Simulation summary

Q: What does rev-vdW-DF2 give for SiF3 adsorbed on the Ru/Si-terminated (110) facet of RuSi with CsCl-type structure at an Cl precoverage of 3.1 per nm² (simulation cell of 0.97 nm² in the surface plane) (remark: this method missed its lab check on clean surfaces)?
A: The energy of formation from HF(g), SiH4(g) and H2(g) is -4.91 eV and the weakening of adsorption relative to the clean surface (positive if weaker) is -0.07 eV.